Calculated properties

| compound | symmetry | case | method | remark | result |
|---|---|---|---|---|---|
| Ti(C6H6)2 on H-covered, Si-terminated TiSi2(111) (C54 phase, H coverage 13.2 nm⁻²) | - | 1.82 nm² of surface per periodic cell | rev-vdW-DF2 | this method missed its lab check on clean surfaces; the surface itself rearranges; the layer rearranges into a lower form than its reference; the layer has a lower arrangement that the search missed; the search may have missed a lower arrangement of the layer; may include a further rebuilding of the surface; it binds differently on the clean surface | adsorption energy difference from the bare surface (positive if weaker) 0.28 eV |
| amorphous In-Ga-Zn oxide (In:Ga:Zn = 1:3:2) | - | Zn atom (with a share of the trapped electrons; neighbours O at 1.93, 1.98 and 2.05 Å; nearest metal In at 2.56 Å; 2.19 Å from the defect) at an O vacancy holding one H (charge -1; as H on metal; the missing O was bonded to 2 In, 1 Ga and 1 Zn; nearest metals Ga at 2.1 Å, In at 2.2 Å, Zn at 2.2 Å, In at 2.4 Å and Zn at 3.2 Å) | LAK ΔSCF on r2SCAN geometries | not checked against measurements; a learned potential made the glass; it may ionize in a larger cell; metals trap two of the electrons, and in HSE06 such forms are almost never as stable as charge +1; without the cell's charged background, about 0.2 eV higher per unit of positive charge | Zn 2p core-level binding energy shift relative to the Zn average in the defect-free film -0.73 eV |
| HfO2 | Pca21 | Y on Hf's site next to Y on Hf's site, charge -1, spin 1/2, about C1 symmetry, nucleus: O with 2 Hf at 2.05 to 2.09 Å and 2 Y at 2.19 to 3.02 Å, 2.67 Å from the atom with the most spin | HSE06 hybrid DFT | this charge is never the stable one; the electron may be partly the host's own | p-projected spin magnetization within the atom's PAW sphere 0.047 electrons |
| α-SnO | - | missing O atom, spin magnetic moments of 0 and 1 μB in charge states +2 and +1, respectively | HSE06 hybrid DFT | one charge is never the lowest (negative U); from an extrapolated curve; such values missed their lab check | Franck–Condon shift d_FC in charge state +1, from the geometry of charge state +2 0.64 eV; Huang–Rhys factor S for relaxation in charge state +1 from the geometry of charge state +2 34 |
| stibnite (Sb2S3) | - | Mg interstitial | HSE06 hybrid DFT | - | shortest Mg–S bond length, q = +2 2.35 Å; shortest Mg–S bond length, q = 0 2.35 Å |
| wurtzite AlN | P63mc, #186 | Ga replacing Al paired with a missing N atom, spin magnetic moments of 0 and 1 μB in charge states +3 and +2, respectively | DD-r2SCAN | - | (3+/2+) thermodynamic transition level above the valence band edge 1.28 eV; (3+/2+) thermodynamic transition level below the conduction band edge 5.37 eV |
| Pd2Si | P-62m, #189 | Zr replacing Pd, lowest-energy inequivalent site | optB86b-vdW on r2SCAN geometries | not checked against measurements; the whole cell distorts, so it may depend on the cell's size | solution energy of Zr relative to bulk Zr and bulk Pd -0.32 eV |
| ZB InP | - | Sb(i) migration, path: the lowest for long-range travel, charge +3 | DFT (PBEsol) | - | migration energy barrier 0.91 eV |
| β-Si3N4 | P63/m | Ag on Si's site, charge 0, spin 3/2, about Cs symmetry, nucleus: N with 2 Si at 1.73 Å and 1 Ag at 1.97 Å, with the most spin | PBEsol on HSE06 geometries | - | a_iso(¹⁴N) 11.7 MHz; ¹⁴N anisotropic hyperfine constant b (A∥ = a + 2b) -5.52 MHz; ¹⁴N NQCC -0.84 MHz; spin-up minus spin-down electron count in the atom's Voronoi cell 0.645 electrons |
| a shorted capacitor of polar (Pca21) HfO2 (001) between Ti-ended TiN(111) electrodes | - | 8 cation planes thick, rock-salt TiN strained to fit the film, abrupt single-domain model, polarization counted from cubic fluorite, with 1/2 O removed for each outermost cation at its top interface, at the top electrode | spin-polarized r2SCAN+rVV10 on geometries relaxed without spin | the same calculation in r2SCAN+rVV10 missed its lab check; electrons in the film probably pin an interface's barrier; includes any change in the interface's bonding | ΔΦ_B for electrons (P away from electrode − P toward electrode) 0.88 eV |
| clean GaN(10-10) surface | - | reaction NH3(g) → NH2* + H* (dissociative adsorption; NH2 goes to the B atom and H to the N atom) at two bonded surface atoms (bare B and bare N), cell cross-section 1.32 nm² parallel to the surface | RPBE//r2SCAN+rVV10 | r2SCAN+rVV10 missed its lab check on barriers; a higher saddle may lie on the way | apparent barrier referenced to separated reactants 0.64 eV; ΔE‡_rev 1.22 eV |
| reaction Rh(acac)(cod)* + O* → Rh(acac)* + cyclo[CH(O)CH2CH2CHCHCH2CH2CH]* on Rh(111) precovered with 7.6 O per nm² | - | 1.57 nm² cell, acac: acetylacetonate, cod: 1,5-cyclooctadiene | harmonic transition-state theory on rev-vdW-DF2 | this method missed its lab check on clean surfaces' barriers; the layer rearranges into a higher form than its reference, and a lower one may exist; the layer has a lower arrangement that the search missed; the barrier may be too high, as the path starts above the reactants' lowest state; the search may have missed a lower arrangement of the layer; the barrier may be too low, as DFT didn't follow the whole path; DFT didn't follow the whole path; may be too fast, as any rise to the separated fragments isn't counted | log10 of the forward rate constant in site⁻¹ s⁻¹ at 200 °C and unit coverages -28.1; log10 of the forward rate constant in site⁻¹ s⁻¹ at 300 °C and unit coverages -21.2; log10 of the forward rate constant in site⁻¹ s⁻¹ at 400 °C and unit coverages -16.3 |
| amorphous InGaZnO4 | - | In atom (bonded to 5 O; 3.20 Å from the defect) at an O vacancy holding one H (charge -1; as H on metal; the missing O was bonded to 3 In; nearest metals In at 1.7 Å, In at 1.8 Å, In at 2.2 Å, Zn at 3.1 Å and In at 3.2 Å) | LAK on r2SCAN geometries | such values missed their lab check, which had only other elements; a learned potential made the glass; it may ionize in a larger cell; metals trap two of the electrons, and in HSE06 such forms are almost never as stable as charge +1; the sign means little, as η is near 1 | ¹¹⁵In NMR quadrupolar coupling parameter C_Q -194 MHz |
| diamond cubic Si | - | Au on a lattice site paired with the H interstitial, lowest formation energy configuration for each q | HSE06 hybrid DFT | the spin is unsure | (+/0) thermodynamic transition level above the valence band edge 0.24 eV; rate of change with pressure of E_T − E_V for the (+1/0) level 0 meV/GPa; pressure coefficient of the (+1/0) transition level relative to the conduction band, as depth below the CBM -17 meV/GPa |
| manganese cluster containing 6 atoms, supported on molybdenum(110) | - | unreacted with the surface | DFT (PBEsol) | the same calculation in r2SCAN+rVV10 missed its lab check | flat-lying to heaped or upright conversion energy 1.07 eV |
| amorphous 2:1:3 indium-gallium-zinc oxide | - | O atom (neighbours Zn at 1.86 Å (which has 4 O), Zn at 1.90 Å (4 O), In at 2.09 Å (5 O)), pristine structure from quench run 3, 1 eV line broadening, absolute energy scale set by the measured peak of ZnO | r2SCAN with a full core hole | not checked against measurements; a learned potential made the glass | cross section at the 1st of 3 maxima in the O K-edge NEXAFS spectrum 1.13 Mb; peak absorption cross section at the oxygen K edge (2nd peak out of 3) 0.66 Mb; absolute height of the 3rd of 3 oxygen K-edge absorption peaks 0.51 Mb |
| (100)-oriented β-ZrF4 surface | - | top Zr atom (originally bonded to 6 F) carrying 4 OiPr (the surface has 4 F fewer), simulation cell with a 1.54 nm² cross-section parallel to the surface | r2SCAN+rVV10 | a state may be metastable | QTAIM charge of the Zr atom 2.67 e; sum of the Bader charges of the ligands -2.29 e; displacement of the Zr atom toward the vacuum 1.74 Å; minimum bond length of the Zr atom to the surface 2.23 Å; residual coordination number of the Zr atom to the surface 2 |
| TaC | Fm-3m, #225 | sulfur trapped by the tantalum vacancy, S in a Ta vacancy surrounded by 5 Ta and 6 C, C host atoms displaced from ideal sites, vacancy creation included, S supplied from S2 gas, removed Ta to pure Ta | RPBE on rescaled r2SCAN geometries | not checked against measurements | solution energy without ZPE correction 5.61 eV; energy of dissolution (r2SCAN ZPVE included) 5.66 eV |
| gas-phase dissociative electron attachment e⁻ + 4-MeOC6H4NH2 → C7H7O (SMILES COc1cc[c]cc1) + NH2⁻ | - | parent molecule: 4-methoxyaniline | CCSD(T)//ωB97X-D3(BJ) | not checked against measurements | thermodynamic energy threshold E_thr at 0 K 3.66 eV |
| amorphous In-Ga-Zn oxide (In:Ga:Zn = 1:4:1) | - | Ga atom (bonded to 5 O at 1.84 to 2.23 Å), defect-free, quenched sample 8 | r2SCAN with semicore states | such values missed their lab check; a learned potential made the glass | gallium-71 quadrupolar coupling C_Q -26.4 MHz |
| zircon-type HfSiO4 | - | B replacing Si paired with Ti replacing Hf, charge 0, spin 1/2, about Cs symmetry, nucleus: Hf with 8 O at 2.09 to 2.31 Å, 2.31 Å from the atom with the most spin | HSE06 hybrid DFT | a lower, rearranged state exists | spin-up minus spin-down electron count in the atom's Voronoi cell -0.009 electrons; p-projected spin magnetization within the atom's PAW sphere -0.001 electrons; d contribution to the site's PAW-sphere spin magnetisation -0.009 electrons |
| diamond(001) (2×1), H-covered apart from the site | - | reaction SiH3* → SiH3(g) (desorption of a radical) at a surface C atom, H* on an C next to the site, 1.01 nm² cell | HSE06-D3(BJ)//r2SCAN+rVV10 | not checked against measurements | desorption energy, ΔE_des 3.70 eV |
| tetragonal SrTiO3 | I4/mcm | Al on Ti's site next to Mg on Ti's site, charge -1 | r2SCAN meta-GGA | such values missed their lab check, which had only other elements | defect-induced change in the 3d binding energy of one strontium atom 3.0 Å from the center of the defect (initial-state model, relative to the perfect crystal) -0.25 eV; defect-induced change in the 2p binding energy of one titanium atom 4.4 Å from the center of the defect (initial-state model, relative to the perfect crystal) -0.25 eV; mean Sr 3d BE shift vs. defect-free bulk in the initial-state approximation (2 atoms 4.8 Å from the defect centre, lower-valued of 2 groups at this distance) -0.02 eV; initial-state Sr 3d core-level binding energy shift relative to the pristine crystal for an atom 4.8 Å from the defect center (higher value of 2 inequivalent site types at that distance) 0.13 eV |
| amorphous In-Zn oxide (In:Zn = 2:1) | - | Zn atom (bonded to 4 O; 3.88 Å from the defect) at interstitial H (charge -1; as H on metal; nearest metals In at 1.9 Å, In at 2.0 Å, In at 2.2 Å, In at 3.0 Å and Zn at 3.3 Å) | LAK on r2SCAN geometries | such values missed their lab check; a learned potential made the glass; usually not the lowest form at this charge; includes a lasting rearrangement of the glass | electric quadrupole interaction constant C_Q(⁶⁷Zn) 33.0 MHz |